First-principles data

When CaY₃Te₃I₂ (R3m, #160) is calculated with r2SCAN+rVV10, the least plasma energy over polarisations is 0.20 eV, the ratio of the second-greatest to the greatest of the three principal plasma energies is 1, the share of sunlight that a flat surface absorbs is 60 %, the transmittance of daylight through a film 200 nm thick is 5 %, the plasmonic quality −ε1/ε2 at 555 nm is 0.00 and the reflectance at 555 nm is 16 %.
When WMoB₈ (P6̄m2, #187) is calculated with time-dependent r2SCAN, the main peak of electron energy loss by TDDFT is 26.1 eV.
We ran r2SCAN on TmTa₅B₁₂ (Immm, #71) and found that its formation energy is -0.7 eV per atom.
When K₂MgGa₃F₁₂ (Pn3̄m, #224) is calculated with r2SCAN, the bulk modulus is 91 GPa.
When the (1 1 0) face of BeCl₂ (Cmce, #64) is calculated with r2SCAN+rVV10, the surface energy is 0.1 J/m².
We ran PBEsol on LiCa₂AlSi₂ (Ibam, #72) and found that its volume is 21 Å³ per atom.
We ran r2SCAN+rVV10 on Cs2NaPt3IrTe6 (R-3m) and found that its shear modulus is 18 GPa and its Young's modulus is 47 GPa.
We ran r2SCAN on Rh2H (R-3m) and found that its density is 11.41 g/cm³, its energy above competing phases is 77 meV/atom, its cohesive energy is 4.33 eV/atom and its states at Fermi level is 1.05 per eV per atom.
We ran r2SCAN on UNiC2 (P4/nmm) and found that its net magnetic moment is 0.5 μB per atom.
We ran r2SCAN on the (2 0 1) face of NiAlSi (Cmce, #64) (spin-restricted) and found that its surface energy is 1.6 J/m².
When Na₃Li₂Cu₃Ti₄O₁₂ (P6̄2m, #189) is calculated with r2SCAN+U (remark: without LO-TO splitting), the highest zone-center phonon frequency is 745 cm⁻¹.
When V₂O₃F (Pmma, #51) is calculated with r2SCAN+U (remark: the magnetic order is undecided), the net magnetic moment is 0.5 μB per atom.